Simulation summary

| Crystal | Space group | System | experimental value | Functional | Calculated density [g/cm³] | Cohesive energy per atom [eV atom⁻¹] |
|---|---|---|---|---|---|---|
| Bi2O3 | Pmc21 | no spin | Bi2O3 (monoclinic, P21/c): cohesive energy = 3.573 eV per atom (0 K); Bi2O3 (α (bismite), P21/c): density = 9.371 g/cm³ (X-ray) | r2SCAN meta-GGA | 9.69 | 3.82 |